Simulation summary

SevenNet-l3i5 (machine-learned potential) predicts that AgHg2GaSe4 (I-42m) has a K0 of 45 GPa.
LAK gives ordered K0.5Na0.5MgBi (P4mm) a heat of formation of -0.4 eV atom⁻¹.
DFT-HSE06 gives Ca2Y4SO7 (R3m) (on the lattice of Ca2In4SO7) a theoretical band gap of 4.6 eV.
HSEsol gives Be2Cd3STe4 (Imm2) (at 6 GPa) a theoretical band gap of 1.9 eV.
DFT-r2SCAN predicts that CaCd5As4 (P-3m1) has a heat of formation of -0.4 eV atom⁻¹.
TM predicts that MgAuP (P4/nmm) has an average DOS within approximately ±0.2 eV of the Fermi level of 0.085 states/eV per atom.
DFT-HSE06 predicts that Al4SbP3 (P21) has a theoretical band gap of 1.1 eV.
DFT-PBEsol predicts that ordered Al0.6Ga0.4P0.2As0.8 (Imm2) (0.5 GPa) has an atomic volume of 22 Å³ per atom.
DFT-PBEsol gives RaSr2Se3 (P-3m1) a heat of formation of -2.0 eV atom⁻¹.
DFT-HSE06 gives ordered Cs0.5K0.5NbO3 (R3m) a theoretical band gap of 4.4 eV.
DFT-PBEsol gives ordered Mg0.75Zn0.25Se (Cmmm) an atomic volume of 20 Å³ per atom.
DFT-r2SCAN predicts that ordered In0.25Ga0.75P0.75Sb0.25 (P3m1) has a heat of formation of -0.3 eV atom⁻¹.